With r2SCAN on HSE06 geometries, we obtain for Y_Ti-F_O in anatase titanium dioxide (charge +1, spin 1/2, about C2v symmetry, nucleus: Ti with 6 O at 1.82 to 2.14 Å, 2.14 Å from the atom with the most spin, mean of 2 alike) (remark: a lower, rearranged state exists) a quadrupole coupling eQVzz/h of ⁴⁷Ti of 27.9 MHz and a net spin on the atom (in its Voronoi cell) of -0.021 electrons.